First-principles data

[DFT (PBEsol)] amorphous SiO2 with 4.1 OH per nm², band of the antisymmetric C-H stretch of CH3 bonded to N (the higher in wavenumber of 2 such; one mode per cell) at the reacting site after the step O-H* + (O)2Hf(NEtMe)2* → (O)3Hf(NEtMe)* + HNEtMe (earlier: Hf(NEtMe)4 binds at O-H and loses NEtMe as HNEtMe, then the grafted group loses NEtMe as HNEtMe to another O-H), 1.5 nm² cell (remark: not checked against measurements; one small patch, and a learned potential made the glass; the product may have lower forms; rough, from few k-points): infrared intensity (per cell, summed over both in-plane directions) = 5.5 km/mol
[ωB97M-V/C-PCM//B3LYP-D4] aqueous cleavage of the Ti-N bond of Ti(NH2)3-NHTi(NH2)3 (a cluster model of a nitrogen-rich nitride of Ti) by H3PO4, explicit solvation by 3 further H2O, 1 mol dm⁻³ etchant, mechanism in which the metal first coordinates the new ligand (remark: this method missed its lab check; includes the metal's uptake of water; the metal may hold too few waters; forms with a further bridge, which can be much lower, were left out): Gibbs energy of the reactant complex relative to the separated reactants (25 °C) = -414.5 kJ/mol, Gibbs energy of the first transition state relative to the separated reactants (Ti-O forms, 25 °C) = -413.3 kJ/mol, Gibbs energy of the intermediate relative to the separated reactants (with the bond whole and a new group other than water on the metal, 25 °C) = -485.5 kJ/mol, Gibbs energy of the second transition state relative to the separated reactants (Ti-O forms and Ti-N breaks, 25 °C) = -437.5 kJ/mol
[HSE06 hybrid DFT] monoclinic HfO2 [P21/c, No. 14], S_O–S_O, charge -1, spin 1/2, on the O site with 3 Hf at a mean 2.08 Å and the O site with 3 Hf at a mean 2.08 Å, about C1 symmetry, nucleus: Hf with 5 O at 2.08 to 2.38 Å and 2 S at 2.41 to 2.45 Å, with the most spin: net spin on the atom (in its Voronoi cell) = 0.282 electrons, net s spin on the atom (in its PAW sphere) = 0.003 electrons, net p spin on the atom (in its PAW sphere) = 0.005 electrons, net d spin on the atom (in its PAW sphere) = 0.223 electrons
[RPBE on r²SCAN geometries] hexagonal ZrB2 [P6/mmm, No. 191], Ca diffusion by exchange with a vacancy, on the Zr sublattice, in a pair with one Zr vacancy (remark: the same calculation in r2SCAN missed its lab check; may not be converged with the cell's size): activation energy of diffusion at a fixed vacancy concentration = 5.83 eV
[RPBE] Mo substituting for Al at the Σ3 (112)[1-10] symmetric tilt grain boundary in L12 Al3Sc, one solute atom per 1.64 nm² (remark: not checked against measurements; the cut leaves faces that lie above the crystal's plain ones): Rice-Wang change in the work of separation per solute atom (negative if embrittling) (solute at its most stable site on either fracture surface) = 0.37 eV
[CCSD(T)//ωB97X-D3(BJ)] gas-phase reaction e + Te(CF3)2 → CF3⁺ + Te(CF3) + 2e (remark: not checked against measurements): thermochemical threshold energy at 0 K = 11.18 eV
[HISS] β-Ga2O3 [C2/m, No. 12], V_Ga–H_i, Ga site, CN = 4 (O), d_avg = 1.84 Å, M = 2 μB (q = +2), 1 μB (q = +1) (remark: the same atoms are lower as another defect): mass-weighted displacement ΔQ between the charge states (+2/+1) = 6.97 amu^½ Å, largest displacement of an atom between the charge states (+2/+1) = 0.68 Å
[HSE06 hybrid DFT] 4H-SiC [P63mc], interstitial Rh, 4H polytype, charge +1, spin 1, about C3v symmetry (remark: the ground state is unsure): net spin on all the C atoms = 0.51 electrons, net spin on all the Rh atoms = 1.11 electrons, net spin on all the Si atoms = 0.37 electrons
[HSE06 on r²SCAN geometries] amorphous indium gallium zinc oxide with an atomic ratio of In:Ga:Zn = 10:1:1, O atom (bonded to 4 In at 2.10 to 2.26 Å), undefected host, quenched structure no. 7 (remark: such values missed their lab check; a learned potential made the glass): quadrupole coupling C_Q of ¹⁷O = -3.09 MHz
[r2SCAN meta-GGA] amorphous oxide of In and Zn in the atomic ratio 1:2, Zn atom (bonded to 4 O; 3.93 Å from the defect) at interstitial H (charge +1; as a hydroxyl; nearest metals Zn at 2.4 Å, Zn at 2.4 Å, Zn at 2.5 Å, Zn at 2.6 Å and In at 2.6 Å) (remark: such values missed their lab check; a learned potential made the glass): quadrupole coupling C_Q of ⁶⁷Zn = 6.8 MHz, field-gradient asymmetry η = 0.78
[r2SCAN meta-GGA] Au at the [1-10] Σ11 (332) symmetric tilt grain boundary in bcc Mo, solute on the Mo site 2.5 Å away from the interface plane, boundary area of 0.93 nm² per solute atom (remark: this method missed its lab check): segregation energy from a substitutional site in bulk Mo (negative if bound) = -0.99 eV
[transition-state theory on HSE06-D3(BJ)//r²SCAN+rVV10] otherwise bare InSb(110), reaction C2H5* + H* → C2H6(g) (recombinative desorption) at two top atoms that face each other across a trough (In-C2H5 and Sb-H), slab model with a 1.80 nm² lateral cell (remark: r2SCAN+rVV10 missed its lab check on barriers): log10 of the rate constant of crossing the barrier in s⁻¹ (300 °C) = 5.1, log10 of the rate constant of crossing the barrier in s⁻¹ (400 °C) = 6.1, log10 of the rate constant of crossing the barrier in s⁻¹ (500 °C) = 6.9
[rev-vdW-DF2] interstitial nitrogen just below the aluminum-terminated (100) surface of NiAl, N coverage 4.5 atoms/nm² (3 per cell), most weakly bound atom at its most stable subsurface site within 2.15 Å of the surface, the rest staying adsorbed (remark: this method missed its lab check on pure metals): energy relative to N on the surface = 1.69 eV
[HSE06 hybrid DFT] rutile (TiO2), Ga_Ti–H_i, charge -1, spin 1/2, about C1 symmetry, nucleus: Ti with 6 O at 1.86 to 2.05 Å, 2.88 Å from the atom with the most spin (remark: hardly checked against measurements for such a metal; much of the isotropic part may be the PAW potential's error; the orbital term is left out, and may be large): isotropic ⁴⁷Ti hyperfine coupling a = 1.28 MHz
[HSE06 hybrid DFT] beta-Si3N4, C_Si–Ti_Si, charge +1, spin 1/2, about C1 symmetry, nucleus: C with 3 N at 1.36 to 1.39 Å, part of the defect, 2.6 Å from the atom with the most spin: principal ¹³C hyperfine value (smallest in size) = -0.54 MHz, principal ¹³C hyperfine value (middle in size) = -0.74 MHz, principal ¹³C hyperfine value (largest in size) = 1.92 MHz, core-polarization part of the isotropic ¹³C hyperfine coupling = -0.11 MHz
[r²SCAN+rVV10//rev-vdW-DF2] reaction AlH3(N(CH3)3)* → AlH3* + N(CH3)3* on Al-terminated Al3Ta(110) precovered with 7.2 Cl per nm², slab area 1.4 × 10⁻¹⁴ cm² per cell (remark: the same calculation in rev-vdW-DF2 missed its lab check on clean surfaces' barriers; the surface itself rearranges; an adsorbed state may be short-lived; the layer has a lower arrangement that the search missed; may include a further rebuilding of the surface; further bonds break past the saddle): activation barrier from the adsorbed reactant = 1.46 eV